DFT results

BaAg2Te2 in Pnma, No. 62, (010)-oriented surface, 9.2 Å film by DFT-PBEsol => valence band maximum below the vacuum level 4.29 eV
Sc2PBi in P6_3/mmc, No. 194, (11-20)-oriented surface, 9.4 Å film by DFT-r2SCAN => DOS within ~0.2 eV of EF 0.533 states/eV per atom